{"compound": "InGaZnO4 (amorphous, low density, 4.75 g/cm³)", "system": "Ga atom (neighbours O at 1.84, 1.85, 1.89 and 2.02 Å; nearest metal Zn at 2.78 Å; 2.25 Å from the defect) at an O vacancy with one H 4.1 Å away (charge 0; as H on metal; the missing O was bonded to 1 In and 2 Ga; the metals nearest to the vacant site are In at 1.7 Å, Ga at 2.3 Å, Zn at 2.3 Å, Zn at 3.8 Å and Ga at 3.8 Å)", "method": "LAK on r2SCAN geometries", "remark": "a learned potential made the glass; this form is never the stable one in HSE06", "integrated s spin density within the atom's PAW sphere [electrons]": 0.001, "p-projected spin density integrated over the atomic PAW sphere [electrons]": 0.010, "on-site d spin population (PAW sphere) [electrons]": 0.011}